First-principles data

crystal  symmetry  functional  net magnetic moment [μB/atom]
Rb₂AgRhF₆  Fm3̄m  DFT-r2SCAN  0.0